Calculated properties

1. Mg4Al5 in P63/mmc: r²SCAN enthalpy of formation 0.07 eV/atom
2. HfZrTiNi3PdAs4 in Pm: r²SCAN enthalpy of formation -0.81 eV/atom
3. CrMn2B4 in Immm: r²SCAN enthalpy of formation -0.42 eV/atom
4. RbKCrO3 in P-1: r2SCAN+U enthalpy of formation -2.02 eV/atom